Nb$_3$PbS$_6$ (space group No. 193), r2SCAN-optimized geometry | r2SCAN + SOC + Boltzmann transport with a constant mean free path (remark: not checked against measurements) | transverse ordinary magnetoresistance Δρ/ρ$_0$ (three-axis mean, B × mean free path = 100 T·nm): 2.2 % | transverse ordinary magnetoresistance Δρ/ρ$_0$ (three-axis mean, B × mean free path = 1000 T·nm): 64 % | longitudinal orbital MR (three-axis average, field × mean free path = 100 T nm): 0.059 % | longitudinal orbital MR (three-axis average, field × mean free path = 1000 T nm): 0.52 %
Pt$_2$Ta (space group No. 63), r²SCAN geometry, cell setting with c < b < a | LAK + Boltzmann transport with a constant mean free path (remark: not checked against measurements) | transverse ordinary magnetoresistance Δρ/ρ$_0$ (three-axis mean, B × mean free path = 100 T·nm): 0.51 % | transverse ordinary magnetoresistance Δρ/ρ$_0$ (three-axis mean, B × mean free path = 1000 T·nm): 25 % | longitudinal orbital MR (three-axis average, field × mean free path = 100 T nm): 0.26 % | longitudinal orbital MR (three-axis average, field × mean free path = 1000 T nm): 8.5 %
CaPd$_5$ (space group No. 191), r2SCAN-optimized geometry | r2SCAN + Boltzmann transport with a constant mean free path (remark: not checked against measurements) | transverse ordinary magnetoresistance Δρ/ρ$_0$ (three-axis mean, B × mean free path = 100 T·nm): 2.1 % | transverse ordinary magnetoresistance Δρ/ρ$_0$ (three-axis mean, B × mean free path = 1000 T·nm): 45 % | longitudinal orbital MR (three-axis average, field × mean free path = 100 T nm): 1.0 % | longitudinal orbital MR (three-axis average, field × mean free path = 1000 T nm): 18 %
CaZn2Ge2 (space group I4/mmm), r2SCAN structure | r2SCAN + SOC + Boltzmann transport with a constant mean free path (remark: not checked against measurements) | transverse ordinary magnetoresistance Δρ/ρ$_0$ (three-axis mean, B × mean free path = 100 T·nm): 2.9 % | transverse ordinary magnetoresistance Δρ/ρ$_0$ (three-axis mean, B × mean free path = 1000 T·nm): 73 % | longitudinal orbital MR (three-axis average, field × mean free path = 100 T nm): 1.4 % | longitudinal orbital MR (three-axis average, field × mean free path = 1000 T nm): 18 %
HfNiAl (space group P-62m), r2SCAN structure | LAK + Boltzmann transport with a constant mean free path (remark: not checked against measurements) | transverse ordinary magnetoresistance Δρ/ρ$_0$ (three-axis mean, B × mean free path = 100 T·nm): 1.2 % | transverse ordinary magnetoresistance Δρ/ρ$_0$ (three-axis mean, B × mean free path = 1000 T·nm): 37 % | longitudinal orbital MR (three-axis average, field × mean free path = 100 T nm): 0.48 % | longitudinal orbital MR (three-axis average, field × mean free path = 1000 T nm): 11 %
Pd5SnSi (space group P4/mmm), r2SCAN structure | HSE06 + Boltzmann transport with a constant mean free path (remark: not checked against measurements) | transverse ordinary magnetoresistance Δρ/ρ$_0$ (three-axis mean, B × mean free path = 100 T·nm): 2.8 % | transverse ordinary magnetoresistance Δρ/ρ$_0$ (three-axis mean, B × mean free path = 1000 T·nm): 61 % | longitudinal orbital MR (three-axis average, field × mean free path = 100 T nm): 0.75 % | longitudinal orbital MR (three-axis average, field × mean free path = 1000 T nm): 17 %
yttrium tritelluride (space group No. 63), structure optimized with r2SCAN, axes chosen so that b > c > a | r2SCAN + Boltzmann transport with a constant mean free path (remark: not checked against measurements; without dispersion, so weakly bound layers or chains may lie too far apart) | transverse ordinary magnetoresistance Δρ/ρ$_0$ (three-axis mean, B × mean free path = 100 T·nm): 1.7 % | transverse ordinary magnetoresistance Δρ/ρ$_0$ (three-axis mean, B × mean free path = 1000 T·nm): 84 % | longitudinal orbital MR (three-axis average, field × mean free path = 100 T nm): 0.63 % | longitudinal orbital MR (three-axis average, field × mean free path = 1000 T nm): 15 %
AsLaPd (space group No. 194), r2SCAN-optimized geometry | r2SCAN + SOC + Boltzmann transport with a constant mean free path (remark: not checked against measurements) | transverse ordinary magnetoresistance Δρ/ρ$_0$ (three-axis mean, B × mean free path = 100 T·nm): 2.1 % | transverse ordinary magnetoresistance Δρ/ρ$_0$ (three-axis mean, B × mean free path = 1000 T·nm): 140 % | longitudinal orbital MR (three-axis average, field × mean free path = 100 T nm): 0.052 % | longitudinal orbital MR (three-axis average, field × mean free path = 1000 T nm): 0.98 %
Sc2Ir (space group Fd-3m), r2SCAN structure | HSE06 + Boltzmann transport with a constant mean free path (remark: not checked against measurements) | transverse ordinary magnetoresistance Δρ/ρ$_0$ (three-axis mean, B × mean free path = 100 T·nm): 2.3 % | transverse ordinary magnetoresistance Δρ/ρ$_0$ (three-axis mean, B × mean free path = 1000 T·nm): 64 % | longitudinal orbital MR (three-axis average, field × mean free path = 100 T nm): 1.2 % | longitudinal orbital MR (three-axis average, field × mean free path = 1000 T nm): 20 %
Os$_3$Sn$_7$ (space group No. 229), r2SCAN-optimized geometry | HSE06 + Boltzmann transport with a constant mean free path (remark: not checked against measurements) | transverse ordinary magnetoresistance Δρ/ρ$_0$ (three-axis mean, B × mean free path = 100 T·nm): 4.6 % | transverse ordinary magnetoresistance Δρ/ρ$_0$ (three-axis mean, B × mean free path = 1000 T·nm): 120 % | longitudinal orbital MR (three-axis average, field × mean free path = 100 T nm): 2.9 % | longitudinal orbital MR (three-axis average, field × mean free path = 1000 T nm): 46 %
Ag$_2$Ge$_2$Sr (space group No. 139), r2SCAN-optimized geometry | LAK + Boltzmann transport with a constant mean free path (remark: not checked against measurements) | transverse ordinary magnetoresistance Δρ/ρ$_0$ (three-axis mean, B × mean free path = 100 T·nm): 0.61 % | transverse ordinary magnetoresistance Δρ/ρ$_0$ (three-axis mean, B × mean free path = 1000 T·nm): 22 % | longitudinal orbital MR (three-axis average, field × mean free path = 100 T nm): 0.27 % | longitudinal orbital MR (three-axis average, field × mean free path = 1000 T nm): 11 %
B32 GaLi, r2SCAN-optimized geometry | r2SCAN + SOC + Boltzmann transport with a constant mean free path (remark: not checked against measurements) | transverse ordinary magnetoresistance Δρ/ρ$_0$ (three-axis mean, B × mean free path = 100 T·nm): 6.3 % | transverse ordinary magnetoresistance Δρ/ρ$_0$ (three-axis mean, B × mean free path = 1000 T·nm): 200 % | longitudinal orbital MR (three-axis average, field × mean free path = 100 T nm): 4.0 % | longitudinal orbital MR (three-axis average, field × mean free path = 1000 T nm): 78 %
Ca2Pt2Cd (space group Immm), r2SCAN structure, axes a < b < c | HSE06 + Boltzmann transport with a constant mean free path (remark: not checked against measurements) | transverse ordinary magnetoresistance Δρ/ρ$_0$ (three-axis mean, B × mean free path = 100 T·nm): 0.74 % | transverse ordinary magnetoresistance Δρ/ρ$_0$ (three-axis mean, B × mean free path = 1000 T·nm): 25 % | longitudinal orbital MR (three-axis average, field × mean free path = 100 T nm): 0.27 % | longitudinal orbital MR (three-axis average, field × mean free path = 1000 T nm): 7.4 %
Sb$_2$SrZn (space group No. 62), r²SCAN geometry, b < c < a setting | r2SCAN + Boltzmann transport with a constant mean free path (remark: not checked against measurements; without dispersion, so weakly bound layers or chains may lie too far apart; its Fermi surface is small, so slight doping could change this greatly) | transverse ordinary magnetoresistance Δρ/ρ$_0$ (three-axis mean, B × mean free path = 100 T·nm): 12 % | transverse ordinary magnetoresistance Δρ/ρ$_0$ (three-axis mean, B × mean free path = 1000 T·nm): 230 % | longitudinal orbital MR (three-axis average, field × mean free path = 100 T nm): 1.8 % | longitudinal orbital MR (three-axis average, field × mean free path = 1000 T nm): 19 %
AuY (space group No. 63), structure optimized with r2SCAN, axes chosen so that b > c > a | HSE06 + Boltzmann transport with a constant mean free path (remark: not checked against measurements) | transverse ordinary magnetoresistance Δρ/ρ$_0$ (three-axis mean, B × mean free path = 100 T·nm): 1.5 % | transverse ordinary magnetoresistance Δρ/ρ$_0$ (three-axis mean, B × mean free path = 1000 T·nm): 43 % | longitudinal orbital MR (three-axis average, field × mean free path = 100 T nm): 0.79 % | longitudinal orbital MR (three-axis average, field × mean free path = 1000 T nm): 19 %
MoNi$_3$ (space group No. 59), structure optimized with r2SCAN, axes chosen so that b > c > a | r2SCAN + Boltzmann transport with a constant mean free path (remark: not checked against measurements) | transverse ordinary magnetoresistance Δρ/ρ$_0$ (three-axis mean, B × mean free path = 100 T·nm): 0.97 % | transverse ordinary magnetoresistance Δρ/ρ$_0$ (three-axis mean, B × mean free path = 1000 T·nm): 29 % | longitudinal orbital MR (three-axis average, field × mean free path = 100 T nm): 0.41 % | longitudinal orbital MR (three-axis average, field × mean free path = 1000 T nm): 13 %
Ir$_3$La (space group No. 166), r2SCAN-optimized geometry | r2SCAN + SOC + Boltzmann transport with a constant mean free path (remark: not checked against measurements) | transverse ordinary magnetoresistance Δρ/ρ$_0$ (three-axis mean, B × mean free path = 100 T·nm): 2.3 % | transverse ordinary magnetoresistance Δρ/ρ$_0$ (three-axis mean, B × mean free path = 1000 T·nm): 66 % | longitudinal orbital MR (three-axis average, field × mean free path = 100 T nm): 0.94 % | longitudinal orbital MR (three-axis average, field × mean free path = 1000 T nm): 20 %
AlB2-type YB2 (space group P6/mmm), r2SCAN structure | r2SCAN + Boltzmann transport with a constant mean free path (remark: not checked against measurements) | transverse ordinary magnetoresistance Δρ/ρ$_0$ (three-axis mean, B × mean free path = 100 T·nm): 0.31 % | transverse ordinary magnetoresistance Δρ/ρ$_0$ (three-axis mean, B × mean free path = 1000 T·nm): 19 % | longitudinal orbital MR (three-axis average, field × mean free path = 100 T nm): 0.095 % | longitudinal orbital MR (three-axis average, field × mean free path = 1000 T nm): 6.3 %
IrLaSi (space group No. 198), r2SCAN-optimized geometry | HSE06 + Boltzmann transport with a constant mean free path (remark: not checked against measurements) | transverse ordinary magnetoresistance Δρ/ρ$_0$ (three-axis mean, B × mean free path = 100 T·nm): 0.77 % | transverse ordinary magnetoresistance Δρ/ρ$_0$ (three-axis mean, B × mean free path = 1000 T·nm): 37 % | longitudinal orbital MR (three-axis average, field × mean free path = 100 T nm): 0.35 % | longitudinal orbital MR (three-axis average, field × mean free path = 1000 T nm): 8.5 %
AlPd$_2$ (space group No. 62), r2SCAN-relaxed structure, b < a < c | HSE06 + Boltzmann transport with a constant mean free path (remark: not checked against measurements) | transverse ordinary magnetoresistance Δρ/ρ$_0$ (three-axis mean, B × mean free path = 100 T·nm): 1.7 % | transverse ordinary magnetoresistance Δρ/ρ$_0$ (three-axis mean, B × mean free path = 1000 T·nm): 41 % | longitudinal orbital MR (three-axis average, field × mean free path = 100 T nm): 1.1 % | longitudinal orbital MR (three-axis average, field × mean free path = 1000 T nm): 23 %
CrB-type scandium monosilicide, r2SCAN-relaxed structure, c < a < b | r2SCAN + Boltzmann transport with a constant mean free path (remark: not checked against measurements) | transverse ordinary magnetoresistance Δρ/ρ$_0$ (three-axis mean, B × mean free path = 100 T·nm): 0.60 % | transverse ordinary magnetoresistance Δρ/ρ$_0$ (three-axis mean, B × mean free path = 1000 T·nm): 27 % | longitudinal orbital MR (three-axis average, field × mean free path = 100 T nm): 0.34 % | longitudinal orbital MR (three-axis average, field × mean free path = 1000 T nm): 15 %
BaGe$_2$Ru$_2$ (space group No. 70), r²SCAN geometry, a < b < c setting | LAK + Boltzmann transport with a constant mean free path (remark: not checked against measurements) | transverse ordinary magnetoresistance Δρ/ρ$_0$ (three-axis mean, B × mean free path = 100 T·nm): 2.9 % | transverse ordinary magnetoresistance Δρ/ρ$_0$ (three-axis mean, B × mean free path = 1000 T·nm): 82 % | longitudinal orbital MR (three-axis average, field × mean free path = 100 T nm): 1.6 % | longitudinal orbital MR (three-axis average, field × mean free path = 1000 T nm): 36 %
CSb$_3$Zr$_5$ (space group No. 193), r2SCAN-optimized geometry | PBEsol + Boltzmann transport with a constant mean free path (remark: not checked against measurements) | transverse ordinary magnetoresistance Δρ/ρ$_0$ (three-axis mean, B × mean free path = 100 T·nm): 4.8 % | transverse ordinary magnetoresistance Δρ/ρ$_0$ (three-axis mean, B × mean free path = 1000 T·nm): 100 % | longitudinal orbital MR (three-axis average, field × mean free path = 100 T nm): 2.6 % | longitudinal orbital MR (three-axis average, field × mean free path = 1000 T nm): 36 %
CaGe (space group Cmcm), r2SCAN structure, axes c < a < b | PBEsol + Boltzmann transport with a constant mean free path (remark: not checked against measurements) | transverse ordinary magnetoresistance Δρ/ρ$_0$ (three-axis mean, B × mean free path = 100 T·nm): 0.77 % | transverse ordinary magnetoresistance Δρ/ρ$_0$ (three-axis mean, B × mean free path = 1000 T·nm): 30 % | longitudinal orbital MR (three-axis average, field × mean free path = 100 T nm): 0.30 % | longitudinal orbital MR (three-axis average, field × mean free path = 1000 T nm): 7.8 %
AsPdS (space group No. 198), r2SCAN-optimized geometry | LAK + Boltzmann transport with a constant mean free path (remark: not checked against measurements) | transverse ordinary magnetoresistance Δρ/ρ$_0$ (three-axis mean, B × mean free path = 100 T·nm): 2.2 % | transverse ordinary magnetoresistance Δρ/ρ$_0$ (three-axis mean, B × mean free path = 1000 T·nm): 63 % | longitudinal orbital MR (three-axis average, field × mean free path = 100 T nm): 0.69 % | longitudinal orbital MR (three-axis average, field × mean free path = 1000 T nm): 14 %
Sn$_4$Zr$_5$ (space group No. 193), r2SCAN-optimized geometry | LAK + Boltzmann transport with a constant mean free path (remark: not checked against measurements) | transverse ordinary magnetoresistance Δρ/ρ$_0$ (three-axis mean, B × mean free path = 100 T·nm): 5.1 % | transverse ordinary magnetoresistance Δρ/ρ$_0$ (three-axis mean, B × mean free path = 1000 T·nm): 92 % | longitudinal orbital MR (three-axis average, field × mean free path = 100 T nm): 2.0 % | longitudinal orbital MR (three-axis average, field × mean free path = 1000 T nm): 25 %
YCoC2 (space group Amm2), r2SCAN structure, axes a < b < c | r2SCAN + SOC + Boltzmann transport with a constant mean free path (remark: not checked against measurements) | transverse ordinary magnetoresistance Δρ/ρ$_0$ (three-axis mean, B × mean free path = 100 T·nm): 1.2 % | transverse ordinary magnetoresistance Δρ/ρ$_0$ (three-axis mean, B × mean free path = 1000 T·nm): 35 % | longitudinal orbital MR (three-axis average, field × mean free path = 100 T nm): 0.46 % | longitudinal orbital MR (three-axis average, field × mean free path = 1000 T nm): 12 %
GaRhY (space group No. 62), r2SCAN-relaxed structure, b < a < c | r2SCAN + Boltzmann transport with a constant mean free path (remark: not checked against measurements) | transverse ordinary magnetoresistance Δρ/ρ$_0$ (three-axis mean, B × mean free path = 100 T·nm): 3.2 % | transverse ordinary magnetoresistance Δρ/ρ$_0$ (three-axis mean, B × mean free path = 1000 T·nm): 62 % | longitudinal orbital MR (three-axis average, field × mean free path = 100 T nm): 1.7 % | longitudinal orbital MR (three-axis average, field × mean free path = 1000 T nm): 29 %
NiHg4 (space group Im-3m), r2SCAN structure | PBEsol + Boltzmann transport with a constant mean free path (remark: not checked against measurements) | transverse ordinary magnetoresistance Δρ/ρ$_0$ (three-axis mean, B × mean free path = 100 T·nm): 2.1 % | transverse ordinary magnetoresistance Δρ/ρ$_0$ (three-axis mean, B × mean free path = 1000 T·nm): 89 % | longitudinal orbital MR (three-axis average, field × mean free path = 100 T nm): 1.2 % | longitudinal orbital MR (three-axis average, field × mean free path = 1000 T nm): 20 %
La$_4$Rh$_3$ (space group No. 220), r2SCAN-optimized geometry | r2SCAN + SOC + Boltzmann transport with a constant mean free path (remark: not checked against measurements) | transverse ordinary magnetoresistance Δρ/ρ$_0$ (three-axis mean, B × mean free path = 100 T·nm): 2.7 % | transverse ordinary magnetoresistance Δρ/ρ$_0$ (three-axis mean, B × mean free path = 1000 T·nm): 63 % | longitudinal orbital MR (three-axis average, field × mean free path = 100 T nm): 1.7 % | longitudinal orbital MR (three-axis average, field × mean free path = 1000 T nm): 18 %
Sn$_3$Ti$_2$ (space group No. 64), structure optimized with r2SCAN, axes chosen so that b > c > a | LAK + Boltzmann transport with a constant mean free path (remark: not checked against measurements) | transverse ordinary magnetoresistance Δρ/ρ$_0$ (three-axis mean, B × mean free path = 100 T·nm): 3.2 % | transverse ordinary magnetoresistance Δρ/ρ$_0$ (three-axis mean, B × mean free path = 1000 T·nm): 83 % | longitudinal orbital MR (three-axis average, field × mean free path = 100 T nm): 1.8 % | longitudinal orbital MR (three-axis average, field × mean free path = 1000 T nm): 33 %
tungsten aluminium boride MAB phase, r2SCAN-relaxed structure, c < a < b | HSE06 + Boltzmann transport with a constant mean free path (remark: not checked against measurements) | transverse ordinary magnetoresistance Δρ/ρ$_0$ (three-axis mean, B × mean free path = 100 T·nm): 2.7 % | transverse ordinary magnetoresistance Δρ/ρ$_0$ (three-axis mean, B × mean free path = 1000 T·nm): 72 % | longitudinal orbital MR (three-axis average, field × mean free path = 100 T nm): 1.3 % | longitudinal orbital MR (three-axis average, field × mean free path = 1000 T nm): 24 %